Crystal & Symmetry & Case & Theory & Remark & Result \\
\hline
Cd2HgSe2Te & P3m1 & (11-20) surface, 4.4 Å film & HSE06 & - & computed energy gap 2.49 eV \\
Pb4Sn4Se2Te3S3 & C2/m & - & r2SCAN & - & theoretical density 6.881 g/cc; mean NN distance 3.032 Å; a 15.10 Å; length of lattice vector b 8.710 Å; lattice parameter c 8.698 Å; lattice parameter β (conventional cell) 125.1 deg \\
orthorhombic Cr1 Mo7 W1 & Fmm2 & - & r²SCAN+rVV10 & - & density of states N(E) averaged over approximately E$_F$ ± 0.4 eV 0.602 states/eV per atom; enthalpy of mixing ΔH$_{mix}$ from the I4/mmm end members Mo$_8$Cr and W$_8$Cr -0.525 meV per atom \\
orthorhombic Be1 Se1 Te1 Zn1 & Pmc2$_1$ & - & r2SCAN & - & compression modulus 62 GPa \\
trigonal Bi1 Ga1 H1 Rb1 & P3m1 & Sn$_{\mathrm{Bi}}$, substitution level 1/9 & PBEsol & - & computed energy separation between the highest filled and lowest empty states 0.000 eV \\
monoclinic La1 P2 S7 Tl2 & C2/m & Vac$_{\mathrm{P}}$[0] (next to 4 S), cell size N$_{atoms}$ = 24 & EV93 & doubtful & cell spin magnetic moment 0.332 μ_B; maximum site-projected spin moment 0.096 μ_B \\
tetragonal Ag9 Cu1 (101) surface & P4/mmm & 11.3-Å-thick slab & PBEsol & - & density of states N(E) averaged over approximately E$_F$ ± 0.2 eV 0.296 states/eV per atom \\
monoclinic As1 B5 Ga2 N6 & Cm & Vac$_{\mathrm{B}}$[0] (site 3 of 5), cell size N$_{atoms}$ = 42 & HSE06 & - & computed energy separation between the highest filled and lowest empty states 0.000 eV \\
monoclinic S5 Se1 Ta2 W1 & Cm & P$_{\mathrm{S}}$ (site 3 of 3), substitution level 1/20 & HSE06+D3(BJ) & - & density of states N(E) averaged over approximately E$_F$ ± 0.4 eV 0.324 states/eV per atom \\
CuCo2Sn2 & P2/c & Ni substituting for Co (11-fold site), 1 in 12 & r2SCAN & - & density of states N(E) averaged over approximately E$_F$ ± 0.4 eV 0.514 states/eV per atom; spin polarization near the Fermi level -14.35 %; cell spin magnetic moment 6.279 μ_B; maximum site-projected spin moment 1.046 μ_B \\
monoclinic Br2 Cd1 I2 Pb1 & C2/m & Vac$_{\mathrm{Pb}}$[0], cell size N$_{atoms}$ = 36 & vdW-DF2 & doubtful & cell spin magnetic moment 0.431 μ_B; maximum site-projected spin moment 0.071 μ_B \\
tetragonal Nb1 Pd1 Ti2 (110) surface & P4/mmm & 9.0-Å-thick slab & r2SCAN & - & vacuum work function 4.16 eV \\
ε-Ag$_3$Sn (100) surface & Pmmn & 9.6-Å-thick slab & LDA & - & density of states N(E) averaged over approximately E$_F$ ± 0.2 eV 0.266 states/eV per atom \\
monoclinic Si1 Sn1 & P2$_1$ & - & GFN1-xTB (tight binding) & doubtful: it relaxed to a cell whose proportions differ from the given one's by over 8% & volume per atom 19.7 Å³ per atom \\
orthorhombic Ga1 In3 Rh4 Zr4 & Imm2 & - & PBEsol & - & volume per atom 17.8 Å³ per atom \\
BeCu2I4 & I-42m & - & SevenNet-0 (machine-learned potential) & - & frequency of the lowest Γ-point optical mode (negative values denote imaginary frequencies) 41.26 cm⁻¹ \\